DFT results

formula; case; method; remark; result
bare Ru(0001); "bis(ethylcyclopentadienyl)ruthenium adsorbed on a full inhibitor layer of butanoic acid (bound by nPrCOOH → C4H7O2* + ½ H2; 6.3 per nm²), 1.57 nm² cell"; transition-state theory on optB88-vdW//r2SCAN+rVV10; "not checked against measurements; with estimated vibrations"; "150 °C rate constant for desorption as the intact molecule, as log10(k/s⁻¹) 10.8; 250 °C rate constant for desorption as the intact molecule, as log10(k/s⁻¹) 12.2"
amorphous SiO2 with 4.1 OH/nm²; "tetrakis(tert-butoxo)hafnium adsorbed on a full inhibitor layer of bis(dimethylamino)dimethylsilane (bound by SiMe2(NMe2)2 + H* → SiC4H12N* + C2H7N; 2.1 per nm²), 1.45 nm² supercell"; transition-state theory on rev-vdW-DF2//r2SCAN+rVV10; "not checked against measurements; crowded by its periodic images; one patch of a glass that a learned potential made; the slab has a lower form; with estimated vibrations"; 150 °C rate constant for desorption as the intact molecule, as log10(k/s⁻¹) 11.9
clean Mo(110) surface; "GaCl3 adsorbed on a full inhibitor layer of butanethiol (bound by BuSH → C4H9S* + ½ H2; 5.9 per nm²), 1.54 nm² supercell"; transition-state theory on r2SCAN+rVV10; "not checked against measurements; with estimated vibrations"; 150 °C rate constant for desorption as the intact molecule, as log10(k/s⁻¹) 12.3
bare (100) face of TiN; "bis(ethylcyclopentadienyl)ruthenium adsorbed on a full inhibitor layer of hexanethiol (bound by HexSH → C6H13S* + ½ H2; 5.6 per nm²), 1.78 nm² supercell"; transition-state theory on optB88-vdW//r2SCAN+rVV10; "not checked against measurements; its electronic state is in doubt; with estimated vibrations"; "150 °C rate constant for desorption as the intact molecule, as log10(k/s⁻¹) 11.7; 250 °C rate constant for desorption as the intact molecule, as log10(k/s⁻¹) 13.0"
amorphous Ta2O5 with 4.7 OH per nm²; "MoO2Cl2 adsorbed on a full inhibitor layer of bis(dimethylamino)dimethylsilane (bound by SiMe2(NMe2)2 + H* → SiC4H12N* + C2H7N; 3.1 per nm²), less one molecule per cell,, 1.27 nm² cell"; transition-state theory on optB88-vdW//r2SCAN+rVV10; "not checked against measurements; a better pose may have been missed; one patch of a glass that a learned potential made; the slab has a lower form; with estimated vibrations"; 250 °C rate constant for desorption as the intact molecule, as log10(k/s⁻¹) 12.2
amorphous Al2O3 with 7.2 OH/nm²; "MoO2Cl2 adsorbed on a full inhibitor layer of methanesulfonic acid (bound by MeSO3H + OH* → CH3SO3* + H2O; 3.6 per nm²), 1.11 nm² supercell"; transition-state theory on rev-vdW-DF2//r2SCAN+rVV10; "not checked against measurements; one patch of a glass that a learned potential made; the slab has a lower form; with estimated vibrations"; 250 °C rate constant for desorption as the intact molecule, as log10(k/s⁻¹) 12.0
H–Si(110) (every top-layer Si singly H-terminated); butanethiol adsorbed, 1.25 nm² supercell; transition-state theory on HSE06-D3(BJ)//r2SCAN+rVV10; not checked against measurements; "150 °C rate constant for desorption as the intact molecule, as log10(k/s⁻¹) 12.1; 250 °C rate constant for desorption as the intact molecule, as log10(k/s⁻¹) 13.0"
bare W(110); "tetrakis(dimethylamido)hafnium adsorbed on a full inhibitor layer of pyridine (bound by pyridine → C5H4N* + ½ H2; 4.7 per nm²), 1.48 nm² cell"; transition-state theory on r2SCAN+rVV10; "not checked against measurements; with estimated vibrations"; 150 °C rate constant for desorption as the intact molecule, as log10(k/s⁻¹) 12.2
amorphous HfO2 with 6.7 OH/nm²; "methoxo(methyl)bis(methylcyclopentadienyl)hafnium adsorbed on a full inhibitor layer of bis(dimethylamino)dimethylsilane (bound by SiMe2(NMe2)2 + H* → SiC4H12N* + C2H7N; 1.7 per nm²), 1.19 nm² supercell"; transition-state theory on r2SCAN+rVV10; "not checked against measurements; one patch of a glass that a learned potential made; with estimated vibrations"; 150 °C rate constant for desorption as the intact molecule, as log10(k/s⁻¹) 11.7
wurtzite CoO(0001) with 5.7 bridging OH per nm² (a model of cobalt's native oxide); "H2 adsorbed on a full inhibitor layer of aniline (bound by aniline + OH* → C6H6N* + H2O; 3.6 per nm²), 1.40 nm² cell"; transition-state theory on optB88-vdW//r2SCAN+rVV10; "r2SCAN+rVV10 missed its lab check on layers' densities and losses; includes a rearrangement of the surface; the reference surface relaxed to a lower form; this method nearly closes the oxide's gap"; "150 °C rate constant for desorption as the intact molecule, as log10(k/s⁻¹) 12.0; 250 °C rate constant for desorption as the intact molecule, as log10(k/s⁻¹) 12.2; 350 °C rate constant for desorption as the intact molecule, as log10(k/s⁻¹) 12.4; 450 °C rate constant for desorption as the intact molecule, as log10(k/s⁻¹) 12.5"
β-Si3N4(0001) with 6.0 OH and 6.0 NH per nm²; "bis(ethylcyclopentadienyl)ruthenium adsorbed on a full inhibitor layer of (dimethylamino)trimethylsilane (bound by SiMe3(NMe2) + H* → SiC3H9* + C2H7N; 2.0 per nm²), 1.50 nm² cell"; transition-state theory on ωB97M-V//r2SCAN+rVV10; "not checked against measurements; the slab has a lower form; with estimated vibrations"; "150 °C rate constant for desorption as the intact molecule, as log10(k/s⁻¹) 10.8; 250 °C rate constant for desorption as the intact molecule, as log10(k/s⁻¹) 12.2"
clean Cu(111) surface; "tetrakis(tert-butoxo)hafnium adsorbed on a full inhibitor layer of butylphosphonic acid (bound by BuPO3H2 → PC4H10O3* + ½ H2; 5.4 per nm²), less one molecule per cell,, 1.48 nm² supercell"; transition-state theory on optB88-vdW//r2SCAN+rVV10; "not checked against measurements; the reference layer relaxed to a lower form; with estimated vibrations"; "150 °C rate constant for desorption as the intact molecule, as log10(k/s⁻¹) 8.9; 250 °C rate constant for desorption as the intact molecule, as log10(k/s⁻¹) 11.2; 350 °C rate constant for desorption as the intact molecule, as log10(k/s⁻¹) 12.7"